Simulation summary

We ran DFT (r2SCAN) on Ti3VO8 (P2/m, monoclinic) and found that its largest spin moment on one atom is 0.873 μB. When a Te dopant on a Ta site in Ba2LaTaO6 (R-3, rhombohedral) (1-in-4 replacement) is calculated with DFT (r2SCAN), the largest spin moment on one atom is 0.165 μB. When SrCuCo2F8 (Cmmm, orthorhombic) is calculated with PBEsol+U, the largest spin moment on one atom is 2.786 μB. When an ultrathin sheet of manganese disulfide (P63mc, hexagonal) (2-layer-thick film) is calculated with hybrid DFT (HSE06), the largest spin moment on one atom is 3.349 μB. We ran DFT (PBEsol) on the (010) face of iron(II) niobate (C2/m, monoclinic) (film thickness 3.7 Å) and found that its largest spin moment on one atom is 3.304 μB. When P substituting for Se (next to 2 Hf and 1 V) in Hf2ZrV2Se10 (C2/m) (5% P) is calculated with HSE06+D3(BJ), the largest spin moment on one atom is 1.811 μB. We ran DFT (r2SCAN) on RbKMoCl4Br2 (C2, monoclinic) and found that its largest spin moment on one atom is 1.502 μB. When an As dopant on a Cu site in delafossite LaCuO2 (R-3m, rhombohedral) (1-in-8 replacement) is calculated with DFT (PBEsol) (remark: doubtful: differences from other cells or methods may come from unequal k-meshes, smearings or other settings), the largest spin moment on one atom is 0.413 μB. We ran hybrid DFT (HSE06) on the (010) face of BaSr2RhO5 (Immm, orthorhombic) (film thickness 5.9 Å) and found that its largest spin moment on one atom is 0.503 μB. When a C dopant on a N site in Zr2VPdN (P4/mmm, tetragonal) (1-in-6 replacement) is calculated with DFT (r2SCAN) (remark: doubtful: differences from other cells or methods may come from unequal k-meshes, smearings or other settings), the largest spin moment on one atom is 1.108 μB. We ran DFT (r2SCAN) on MnCl2Br2 (P-1, triclinic) and found that its largest spin moment on one atom is 3.036 μB. We ran B1WC on a neutral native N interstitial in Ca3InN3 (Cmcm, orthorhombic) (28 atoms/cell) (remark: doubtful: the result may have an error that comes from the set-up or the analysis) and found that its largest spin moment on one atom is 0.095 μB.